DFT results

[r2SCAN] Y2Se2Te in Immm, no. 71: calculated VBM–CBM gap = 1.85 eV
[SevenNet-l3i5 (machine-learned potential)] Pb2SnSTeSe in Cm, no. 8: Pb2SnSTe2–Pb2SnSSe2 mixing energy (P3m1 endmembers as reference) = 8.241 meV atom⁻¹
[r2SCAN] TaCo2B4 in Immm, (100) surface, 7.6 Å film: surface energy = 3.34 J/m^2
[r²SCAN+D4] K2Na2SSe in P4mm, no. 99, H_i⁰ defect, vs. pure elements, 24 atoms/cell: energy of formation = 1.82 eV
[HSE06] Ti2TaB6 in P-31m, neutral Ta vacancy, 54-atom cell: density of states N(E) averaged over approximately EF ± 0.4 eV = 0.140 states/eV per atom
[HISS] BaMoF6, (11-20) film, about 11 Å thick (on the ordered crystal's own axes), with Cl for the outermost F: ionization potential (IP) = 8.15 eV
[HSE06] Lu2Rh5B4 in Fmmm (remark: doubtful: it includes the strain energy of another functional's geometry): formation enthalpy = -0.89 eV per atom
[BEEF-vdW] boron carbide (B13C2), O_B defect (next to 5 B and 1 C), 1 out of 52 (remark: doubtful: it includes the strain energy of another functional's geometry): substitution energy E_sub = 0.09 eV